At the PBE0-D3(BJ)//ωB97X-D3(BJ) level, the gas-phase ion-pair formation e⁻ + Mn(EtCp) → Mn⁺ + EtCp⁻ + e⁻ (remark: not checked against measurements) shows a minimum energy thermochemically required for the reaction at 0 K of 8.00 eV.
At the ωB97M-V//ωB97X-D3(BJ) level, the EI fragmentation FeO(OH) + e⁻ → [OH]⁺ + FeO + 2e⁻ (gas phase) (remark: not checked against measurements; a ground state's spin is unsure) shows a minimum energy thermochemically required for the reaction at 0 K of 16.75 eV.
According to ωB97M-V//ωB97X-D3(BJ), the I-loss channel forming CFBrI⁻ in DEA to gaseous CFBrI2 (remark: not checked against measurements) has a minimum energy thermochemically required for the reaction at 0 K of -0.62 eV.
According to CCSD(T)//ωB97X-D3(BJ), the I-loss channel forming SiBr2I⁻ in DEA to gaseous SiBr2I2 (remark: not checked against measurements) has a minimum energy thermochemically required for the reaction at 0 K of -0.32 eV.
According to r2SCAN-D4//ωB97X-D3(BJ), the gas-phase dissociative ionization e⁻ + Sb(SiMe3) → Sb + SiMe3⁺ + 2 e⁻ (remark: not checked against measurements) has a minimum energy thermochemically required for the reaction at 0 K of 8.55 eV.
According to ωB97M-V//ωB97X-D3(BJ), the Cl-loss channel forming ZnBr⁻ in DEA to gaseous ZnClBr (remark: not checked against measurements) has a minimum energy thermochemically required for the reaction at 0 K of 2.14 eV.
According to ωB97M-V//ωB97X-D3(BJ), the gas-phase dissociative ionization e⁻ + Ti(NH2)2(NMe2)2 → Ti(NH2)2(NMe2) + NMe2⁺ + 2 e⁻ (remark: not checked against measurements; a ground state's spin is unsure; the ion is taken intact, though it has a lower isomer) has a minimum energy thermochemically required for the reaction at 0 K of 11.91 eV.
According to r2SCAN-D4//ωB97X-D3(BJ), the gas-phase dissociative electron attachment e⁻ + MeCH=NH → CH3CNH + H⁻ (parent molecule: ethanimine) (remark: not checked against measurements) has a minimum energy thermochemically required for the reaction at 0 K of 3.16 eV.